First-principles data

InGaZnO4 in a low-density amorphous state at 4.75 g/cm³, O atom (neighbours Ga at 1.87 Å (which has 5 O), Ga at 1.87 Å (4 O), Ga at 1.96 Å (5 O)), non-defective cell, melt-quench realization 7, spectrum broadened by 1 eV, photon energies calibrated using the experimental ZnO peak | LAK with a full core hole on r²SCAN geometries (remark: not checked against measurements; a learned potential made the glass) | oxygen K-edge photoabsorption cross section at peak 1 of 2 1.21 Mb | O K-edge absorption cross section at the 2nd of 2 peaks 1.02 Mb
a-Ga-Zn-O (cation ratio Ga:Zn = 1:1), O atom (of a hydroxyl; neighbours Ga at 1.88 Å (which has 5 O), Zn at 2.12 Å (4 O); H at 0.970 Å; 0.97 Å from the defect) at interstitial H (charge +1; as a hydroxyl; nearest metals Ga at 2.4 Å, Zn at 2.7 Å, Ga at 2.8 Å, Zn at 2.8 Å and Ga at 3.4 Å), 1 eV broadening, energies calibrated against the measured ZnO peak | r²SCAN with half a core hole (remark: not checked against measurements; a learned potential made the glass) | oxygen K-edge photoabsorption cross section at peak 1 of 2 1.35 Mb | O K-edge absorption cross section at the 2nd of 2 peaks 0.99 Mb
a-In-Zn-O (cation ratio In:Zn = 5:1), O atom (neighbours In at 2.09 Å (which has 5 O), In at 2.09 Å (6 O), In at 2.11 Å (6 O)), non-defective cell, melt-quench realization 6, spectrum broadened by 1 eV, photon energies calibrated using the experimental ZnO peak | r²SCAN with half a core hole (remark: not checked against measurements; a learned potential made the glass) | oxygen K-edge photoabsorption cross section at peak 1 of 3 0.93 Mb | O K-edge absorption cross section at the 2nd of 3 peaks 1.05 Mb | O K-edge NEXAFS cross section at the 3rd of 3 maxima 0.80 Mb
amorphous InGaZnO_x (In/Ga/Zn molar ratio 2/1/2), O atom (neighbours Zn at 1.97 Å (which has 4 O), In at 2.05 Å (4 O), In at 2.17 Å (6 O), Zn at 2.44 Å (5 O); 2.22 Å from the defect) at an O vacancy (charge +2; the missing O was bonded to 2 In, 1 Ga and 1 Zn; nearest metals Zn at 2.0 Å, Ga at 2.5 Å, In at 2.6 Å, In at 2.7 Å and Ga at 2.8 Å), 1 eV broadening, energies calibrated against the measured ZnO peak | r²SCAN with half a core hole (remark: not checked against measurements; a learned potential made the glass) | σ_peak of the O K-edge absorption (single peak) 1.02 Mb
amorphous InGaZnO_x (In/Ga/Zn molar ratio 3/1/1), O atom (neighbours Zn at 1.87 Å (which has 4 O), Ga at 1.92 Å (6 O), In at 2.03 Å (6 O)), non-defective cell, melt-quench realization 8, spectrum broadened by 1 eV, photon energies calibrated using the experimental ZnO peak | LAK with a full core hole on r²SCAN geometries (remark: not checked against measurements; a learned potential made the glass) | oxygen K-edge photoabsorption cross section at peak 1 of 4 0.88 Mb | O K-edge absorption cross section at the 2nd of 4 peaks 0.77 Mb | O K-edge NEXAFS cross section at the 3rd of 4 maxima 0.79 Mb | photoabsorption cross-section σ at O K-edge peak 4 of 4 0.84 Mb
amorphous InGaZnO_x (In/Ga/Zn molar ratio 1/3/6), O atom (neighbours Ga at 1.82 Å (which has 4 O), Zn at 2.00 Å (5 O), Zn at 2.01 Å (4 O), Zn at 2.41 Å (5 O)), non-defective cell, melt-quench realization 8, spectrum broadened by 1 eV, photon energies calibrated using the experimental ZnO peak | r²SCAN with half a core hole (remark: not checked against measurements; a learned potential made the glass) | oxygen K-edge photoabsorption cross section at peak 1 of 4 0.98 Mb | O K-edge absorption cross section at the 2nd of 4 peaks 1.13 Mb | O K-edge NEXAFS cross section at the 3rd of 4 maxima 0.56 Mb | photoabsorption cross-section σ at O K-edge peak 4 of 4 0.52 Mb
amorphous Ga-Zn oxide (Ga:Zn = 2:1), O atom (neighbours Ga at 1.84 Å (which has 5 O), Ga at 1.89 Å (5 O), Zn at 1.94 Å (5 O)), defect-free, quenched sample 5, 1 eV broadening, energy scale calibrated to ZnO's measured peak | r²SCAN with a full core hole (remark: not checked against measurements; a learned potential made the glass) | oxygen K-edge photoabsorption cross section at peak 1 of 3 1.41 Mb | O K-edge absorption cross section at the 2nd of 3 peaks 0.79 Mb | O K-edge NEXAFS cross section at the 3rd of 3 maxima 0.50 Mb
a-Ga-Zn-O (cation ratio Ga:Zn = 1:2), O atom (neighbours Ga at 1.88 Å (which has 4 O), Zn at 1.97 Å (4 O), Zn at 2.02 Å (4 O), Zn at 2.42 Å (5 O)), non-defective cell, melt-quench realization 7, spectrum broadened by 1 eV, photon energies calibrated using the experimental ZnO peak | LAK with a full core hole on r²SCAN geometries (remark: not checked against measurements; a learned potential made the glass) | oxygen K-edge photoabsorption cross section at peak 1 of 3 0.99 Mb | O K-edge absorption cross section at the 2nd of 3 peaks 0.81 Mb | O K-edge NEXAFS cross section at the 3rd of 3 maxima 0.63 Mb
amorphous InGaZnO_x (In/Ga/Zn molar ratio 3/1/2), mean spectrum of 8 random O atoms, non-defective cell, melt-quench realization 5, spectrum broadened by 1 eV, photon energies calibrated using the experimental ZnO peak | LAK with a full core hole on r²SCAN geometries (remark: not checked against measurements; a learned potential made the glass) | σ_peak of the O K-edge absorption (single peak) 0.92 Mb
amorphous InGaZnO_x (In/Ga/Zn molar ratio 3/2/1), O atom (neighbours Zn at 1.95 Å (which has 5 O), In at 2.15 Å (5 O), In at 2.17 Å (5 O), In at 2.22 Å (6 O)), non-defective cell, melt-quench realization 8, spectrum broadened by 1 eV, photon energies calibrated using the experimental ZnO peak | r²SCAN with half a core hole (remark: not checked against measurements; a learned potential made the glass) | oxygen K-edge photoabsorption cross section at peak 1 of 3 1.10 Mb | O K-edge absorption cross section at the 2nd of 3 peaks 1.15 Mb | O K-edge NEXAFS cross section at the 3rd of 3 maxima 0.88 Mb
a-In-Zn-O (cation ratio In:Zn = 1:5), O atom (neighbours Zn at 1.94 Å (which has 5 O), Zn at 1.98 Å (5 O), Zn at 2.01 Å (4 O), In at 2.26 Å (6 O)), non-defective cell, melt-quench realization 2, spectrum broadened by 1 eV, photon energies calibrated using the experimental ZnO peak | LAK with a full core hole on r²SCAN geometries (remark: not checked against measurements; a learned potential made the glass) | oxygen K-edge photoabsorption cross section at peak 1 of 2 0.87 Mb | O K-edge absorption cross section at the 2nd of 2 peaks 0.89 Mb
a-In-Zn-O (cation ratio In:Zn = 1:2), O atom (neighbours Zn at 1.92 Å (which has 4 O), Zn at 1.99 Å (4 O), Zn at 2.06 Å (4 O), In at 2.28 Å (6 O)), non-defective cell, melt-quench realization 5, spectrum broadened by 1 eV, photon energies calibrated using the experimental ZnO peak | r²SCAN with a full core hole (remark: not checked against measurements; a learned potential made the glass) | oxygen K-edge photoabsorption cross section at peak 1 of 3 1.10 Mb | O K-edge absorption cross section at the 2nd of 3 peaks 0.76 Mb | O K-edge NEXAFS cross section at the 3rd of 3 maxima 0.43 Mb
amorphous InGaZnO_x (In/Ga/Zn molar ratio 1/1/2), O atom (neighbours Ga at 1.95 Å (which has 4 O), Zn at 2.05 Å (4 O), Ga at 2.14 Å (3 O), Ga at 2.19 Å (5 O); 2.92 Å from the defect) at an O vacancy (charge 0; the missing O was bonded to 2 Ga and 1 Zn; nearest metals Ga at 1.5 Å, Ga at 1.8 Å, Ga at 3.2 Å, Zn at 3.3 Å and Zn at 3.4 Å), 1 eV broadening, energies calibrated against the measured ZnO peak | r²SCAN with half a core hole (remark: not checked against measurements; a learned potential made the glass; includes a lasting rearrangement of the glass) | oxygen K-edge photoabsorption cross section at peak 1 of 4 1.63 Mb | O K-edge absorption cross section at the 2nd of 4 peaks 0.87 Mb | O K-edge NEXAFS cross section at the 3rd of 4 maxima 0.58 Mb | photoabsorption cross-section σ at O K-edge peak 4 of 4 0.48 Mb
amorphous In-Ga oxide (In:Ga = 2:1), O atom (of a hydroxyl; neighbours Ga at 1.98 Å (which has 5 O), Ga at 2.10 Å (5 O), In at 2.14 Å (6 O); H at 1.005 Å; 1.01 Å from the defect) at interstitial H (charge +1; as a hydroxyl; nearest metals Ga at 2.5 Å, Ga at 2.6 Å, In at 2.7 Å, In at 2.8 Å and In at 2.9 Å), 1 eV broadening, energy scale calibrated to ZnO's measured peak | LAK with a full core hole on r²SCAN geometries (remark: not checked against measurements; a learned potential made the glass) | oxygen K-edge photoabsorption cross section at peak 1 of 3 0.85 Mb | O K-edge absorption cross section at the 2nd of 3 peaks 1.15 Mb | O K-edge NEXAFS cross section at the 3rd of 3 maxima 1.00 Mb
a-Ga-Zn-O (cation ratio Ga:Zn = 1:5), O atom (neighbours Zn at 1.95 Å (which has 4 O), Zn at 1.96 Å (4 O), Zn at 2.00 Å (4 O), Ga at 2.11 Å (5 O)), non-defective cell, melt-quench realization 3, spectrum broadened by 1 eV, photon energies calibrated using the experimental ZnO peak | LAK with a full core hole on r²SCAN geometries (remark: not checked against measurements; a learned potential made the glass) | oxygen K-edge photoabsorption cross section at peak 1 of 2 1.15 Mb | O K-edge absorption cross section at the 2nd of 2 peaks 0.49 Mb
amorphous In-Zn oxide (In:Zn = 2:1), O atom (of a hydroxyl; neighbours Zn at 2.13 Å (which has 5 O), In at 2.17 Å (6 O), In at 2.27 Å (6 O); H at 0.978 Å; 0.98 Å from the defect) at interstitial H (charge +1; as a hydroxyl; nearest metals Zn at 2.4 Å, In at 2.5 Å, Zn at 2.5 Å, In at 2.9 Å and Zn at 3.1 Å), 1 eV broadening, energy scale calibrated to ZnO's measured peak | LAK with a full core hole on r²SCAN geometries (remark: not checked against measurements; a learned potential made the glass) | oxygen K-edge photoabsorption cross section at peak 1 of 3 1.21 Mb | O K-edge absorption cross section at the 2nd of 3 peaks 0.94 Mb | O K-edge NEXAFS cross section at the 3rd of 3 maxima 0.48 Mb
amorphous InGaZnO_x (In/Ga/Zn molar ratio 1/2/1), O atom (neighbours Ga at 1.82 Å (which has 4 O), In at 2.11 Å (5 O), In at 2.18 Å (5 O); 3.09 Å from the defect) at an O vacancy (charge 0; the missing O was bonded to 2 In and 1 Ga; nearest metals Zn at 1.5 Å, Ga at 1.8 Å, In at 2.2 Å, In at 2.4 Å and In at 3.7 Å), 1 eV broadening, energies calibrated against the measured ZnO peak | r²SCAN with half a core hole (remark: not checked against measurements; a learned potential made the glass) | oxygen K-edge photoabsorption cross section at peak 1 of 2 0.84 Mb | O K-edge absorption cross section at the 2nd of 2 peaks 1.20 Mb
amorphous In-Ga-Zn oxide (In:Ga:Zn = 2:3:1), O atom (neighbours In at 2.05 Å (which has 5 O), In at 2.08 Å (6 O), In at 2.13 Å (6 O)), defect-free, quenched sample 5, 1 eV broadening, energy scale calibrated to ZnO's measured peak | LAK with a full core hole on r²SCAN geometries (remark: not checked against measurements; a learned potential made the glass) | oxygen K-edge photoabsorption cross section at peak 1 of 3 0.91 Mb | O K-edge absorption cross section at the 2nd of 3 peaks 0.95 Mb | O K-edge NEXAFS cross section at the 3rd of 3 maxima 0.45 Mb
a-In-Ga-O (cation ratio In:Ga = 1:5), O atom (neighbours Ga at 1.85 Å (which has 4 O), Ga at 1.92 Å (5 O), Ga at 1.94 Å (4 O)), non-defective cell, melt-quench realization 2, spectrum broadened by 1 eV, photon energies calibrated using the experimental ZnO peak | LAK with a full core hole on r²SCAN geometries (remark: not checked against measurements; a learned potential made the glass) | oxygen K-edge photoabsorption cross section at peak 1 of 3 1.50 Mb | O K-edge absorption cross section at the 2nd of 3 peaks 0.51 Mb | O K-edge NEXAFS cross section at the 3rd of 3 maxima 0.53 Mb
amorphous InGaZnO_x (In/Ga/Zn molar ratio 4/2/3), O atom (of a hydroxyl; neighbours In at 2.15 Å (which has 5 O), In at 2.34 Å (6 O), In at 2.52 Å (5 O); H at 0.978 Å; 0.98 Å from the defect) at interstitial H (charge +1; as a hydroxyl; nearest metals In at 2.6 Å, In at 2.7 Å, In at 2.8 Å, In at 2.9 Å and Ga at 3.1 Å), 1 eV broadening, energies calibrated against the measured ZnO peak | LAK with a full core hole on r²SCAN geometries (remark: not checked against measurements; a learned potential made the glass) | oxygen K-edge photoabsorption cross section at peak 1 of 2 1.15 Mb | O K-edge absorption cross section at the 2nd of 2 peaks 0.42 Mb
a-In-Ga-O (cation ratio In:Ga = 1:1), O atom (neighbours Ga at 1.86 Å (which has 5 O), In at 2.07 Å (4 O), In at 2.16 Å (5 O); 2.78 Å from the defect) at an O vacancy (charge 0; the missing O was bonded to 3 In and 1 Ga; nearest metals Ga at 1.6 Å, In at 2.1 Å, In at 2.3 Å, In at 2.6 Å and In at 3.2 Å), 1 eV broadening, energies calibrated against the measured ZnO peak | r²SCAN with half a core hole (remark: not checked against measurements; a learned potential made the glass) | oxygen K-edge photoabsorption cross section at peak 1 of 2 0.78 Mb | O K-edge absorption cross section at the 2nd of 2 peaks 1.15 Mb
a-Ga-Zn-O (cation ratio Ga:Zn = 5:1), O atom (neighbours Ga at 1.81 Å (which has 4 O), Ga at 1.90 Å (3 O), Zn at 1.96 Å (4 O); 3.1 Å from the defect) at an O vacancy (charge 0; the missing O was bonded to 3 Ga; nearest metals Ga at 1.5 Å, Ga at 1.5 Å, Ga at 2.4 Å, Ga at 2.9 Å and Ga at 3.3 Å), 1 eV broadening, energies calibrated against the measured ZnO peak | LAK with a full core hole on r²SCAN geometries (remark: not checked against measurements; a learned potential made the glass) | oxygen K-edge photoabsorption cross section at peak 1 of 3 1.03 Mb | O K-edge absorption cross section at the 2nd of 3 peaks 0.86 Mb | O K-edge NEXAFS cross section at the 3rd of 3 maxima 0.36 Mb
a-In-Ga-O (cation ratio In:Ga = 1:2), O atom (neighbours Ga at 1.88 Å (which has 5 O), Ga at 2.08 Å (5 O), In at 2.17 Å (5 O), In at 2.34 Å (5 O); 1.56 Å from the defect) at an O vacancy (charge +2; the missing O was bonded to 2 In and 1 Ga; nearest metals Ga at 2.0 Å, In at 2.1 Å, In at 2.5 Å, In at 3.0 Å and In at 3.2 Å), 1 eV broadening, energies calibrated against the measured ZnO peak | r²SCAN with half a core hole (remark: not checked against measurements; a learned potential made the glass) | oxygen K-edge photoabsorption cross section at peak 1 of 2 1.36 Mb | O K-edge absorption cross section at the 2nd of 2 peaks 0.88 Mb
amorphous InGaZnO_x (In/Ga/Zn molar ratio 1/4/1), O atom (neighbours Ga at 1.91 Å (which has 5 O), In at 2.06 Å (5 O), In at 2.15 Å (5 O); 3.54 Å from the defect) at an O vacancy (charge 0; the missing O was bonded to 1 In, 2 Ga and 1 Zn; nearest metals Ga at 1.5 Å, Zn at 1.8 Å, In at 2.3 Å, Ga at 2.8 Å and Zn at 3.1 Å), 1 eV broadening, energies calibrated against the measured ZnO peak | r²SCAN with half a core hole (remark: not checked against measurements; a learned potential made the glass) | oxygen K-edge photoabsorption cross section at peak 1 of 3 0.74 Mb | O K-edge absorption cross section at the 2nd of 3 peaks 0.76 Mb | O K-edge NEXAFS cross section at the 3rd of 3 maxima 0.92 Mb
amorphous InGaZnO_x (In/Ga/Zn molar ratio 2/1/1), O atom (of a hydroxyl; neighbours In at 2.12 Å (which has 6 O), In at 2.12 Å (6 O); H at 0.966 Å; 0.97 Å from the defect) at interstitial H (charge +1; as a hydroxyl; nearest metals In at 2.5 Å, In at 2.5 Å, Ga at 2.5 Å, Ga at 2.5 Å and In at 2.9 Å), 1 eV broadening, energies calibrated against the measured ZnO peak | r²SCAN with half a core hole (remark: not checked against measurements; a learned potential made the glass) | oxygen K-edge photoabsorption cross section at peak 1 of 2 1.21 Mb | O K-edge absorption cross section at the 2nd of 2 peaks 1.16 Mb